Sc$_{2}$Ni$_{3}$CuSi$_{4}$ in P$\bar{4}$m2 was studied in DFT (r2SCAN), where its formation enthalpy equals -0.74 eV atom⁻¹.
Ti$_{5}$Fe$_{4}$Au in P4/mmm was studied in DFT (r2SCAN), where its formation enthalpy equals -0.26 eV atom⁻¹.
Na$_{3}$AcS$_{3}$ in R$\bar{3}$ was studied in r2SCAN+rVV10, where its formation enthalpy equals -1.70 eV atom⁻¹.
Cs5TlBr6 in C2/m was studied in r2SCAN+rVV10, where its formation enthalpy equals -1.83 eV atom⁻¹.
Within r2SCAN+U, Fe2OF3 in Cmcm is found to have a formation enthalpy of -2.28 eV atom⁻¹.
Within DFT (r2SCAN), CoRu in Pmma is found to have a formation enthalpy of 0.18 eV atom⁻¹.
Within DFT (r2SCAN), SrRhAsF in P4/nmm is found to have a formation enthalpy of -2.18 eV atom⁻¹.
Within DFT (r2SCAN), La$_{2}$Pt$_{2}$Si in Immm is found to have a formation enthalpy of -1.12 eV atom⁻¹.
Within DFT (r2SCAN), Na$_{2}$Ti(PO$_{4}$)$_{2}$ in P$\bar{3}$ is found to have a formation enthalpy of -2.65 eV atom⁻¹.
ZnRuSbO$_{6}$ in P4$_{2}$nm was studied in DFT (r2SCAN), where its formation enthalpy equals -1.36 eV atom⁻¹.
ErHBrCl in P$\bar{3}$m1 was studied in r2SCAN+rVV10, where its formation enthalpy equals -1.94 eV atom⁻¹.
Sr3Au4Sn7 in C2/m was studied in DFT (r2SCAN), where its formation enthalpy equals -0.53 eV atom⁻¹.
CuMn$_{2}$O$_{6}$ in P$\bar{3}$1m was studied in r2SCAN+U, where its formation enthalpy equals -1.30 eV atom⁻¹.
La4Bi2TeSe in P2/m was studied in r2SCAN+rVV10, where its formation enthalpy equals -1.67 eV atom⁻¹.
Sc$_{6}$Rh$_{5}$Ge in Immm was studied in DFT (r2SCAN), where its formation enthalpy equals -0.98 eV atom⁻¹.
Within DFT (r2SCAN), Li$_{3}$Sc$_{2}$PuS$_{6}$ in C2/m is found to have a formation enthalpy of -1.97 eV atom⁻¹.
Ba$_{3}$Au$_{2}$In$_{3}$ in Cmcm was studied in DFT (r2SCAN), where its formation enthalpy equals -0.65 eV atom⁻¹.
Within DFT (r2SCAN), YRuGa$_{5}$ in P4/mmm is found to have a formation enthalpy of -0.52 eV atom⁻¹.
BaSrGa$_{2}$Si$_{2}$ in P$\bar{3}$m1 was studied in DFT (r2SCAN), where its formation enthalpy equals -0.56 eV atom⁻¹.
Within r2SCAN+rVV10, Ba$_{4}$PoSeI$_{2}$ in P2/m is found to have a formation enthalpy of -1.86 eV atom⁻¹.
Within DFT (r2SCAN), Ni$_{7}$Pd$_{5}$ in C2/m is found to have a formation enthalpy of 0.06 eV atom⁻¹.
Within DFT (r2SCAN), CaCuZn$_{2}$ in Cmcm is found to have a formation enthalpy of -0.24 eV atom⁻¹.
Within DFT (r2SCAN), ZrNb$_{6}$Sn$_{6}$ in P6/mmm is found to have a formation enthalpy of -0.29 eV atom⁻¹.
Mg$_{2}$Pd$_{5}$Te in Pbam was studied in DFT (r2SCAN), where its formation enthalpy equals -0.56 eV atom⁻¹.